Computed values

crystal  case  theory  remark  shortest bond length Rh-Rh [Å]  longest bond length Rh-Rh [Å]  bond length Rh-Si (to the adsorbate) [Å]
pristine rhodium (111) substrate  surface Rh atom (bonded to 9 Rh, and to Si of the adsorbate; 0.1 Å above the adsorbate-free surface's top heavy atom) beside reacted SiMe2Cl2 (split into C2H6ClSi (on Rh) and Cl (on Rh)), surface concentration Γ = 1.01 nm⁻²  r2SCAN+rVV10  other products may be lower  2.67  2.72  2.28